Simulation summary

r²SCAN+U run on (100) tetragonal VBa₂O₄ surface (space group I4/mmm), outermost layer VBa2O4, subsurface VBa2O4 finished: moment within spheres of topmost atoms (V) = 0.74 μB
DFT (r2SCAN) run on (101) orthorhombic MnBiS₂Cl surface (space group Pnma), outermost layer Cl, subsurface S finished: moment within spheres of topmost atoms (Mn) = 4.33 μB